Calculated properties

clean (111) surface of iridium, surface Ir atom (bonded to 9 Ir, and to Si of the adsorbate; 0.1 Å above the adsorbate-free surface's top heavy atom) beside intact adsorbed SiH3, coverage 0.98 per nm² by PBEsol ΔSCF on r2SCAN+rVV10 geometries (remark: its lab check passed, but had no case like this; at best metastable, as a reacted form is lower) → core-level Ir 4f7/2 binding energy (from the Fermi level, calibrated to one measured line) 60.40 eV, core-level Ir 4f7/2 binding-energy shift (relative to the substrate's own line) -0.41 eV